Computed values

With r²SCAN, we obtain for EuLaGe2O7 [#5] an effective density of valence states at 300 K of 9.3e+20 per cm³, a distance to the next valence band of its spin of 0.00 eV and a distance to the valence top of the other spin of 0.58 eV.

With r²SCAN, we obtain for IrCa3O6 [#148] an effective density of valence states at 300 K of 8.4e+20 per cm³, a distance to the next valence band of its spin of 0.00 eV and a distance to the valence top of the other spin of 0.06 eV.